Computed values

At the r2SCAN meta-GGA level, Cr3S4-type FeTi2S4 (C2/m) shows a shear modulus of elasticity of 51 GPa and a modulus of elasticity of 123 GPa. At the HSE06 hybrid DFT level, Cu2MgSiSe3S (#8) shows a computed direct gap Eg^dir of 2.23 eV and a computed band gap with SOC of 2.20 eV. At the r2SCAN+D4 level, Bi2GeSe4 (R-3m) shows a mass per unit volume of 6.98 g/cm^3 and a decomposition energy ΔEd (compound minus competing phases) of 28 meV per atom. At the r2SCAN meta-GGA level, the (110) surface of V3Co (Pm-3n) (no spin) shows a surface energy of 3.42 J/m2.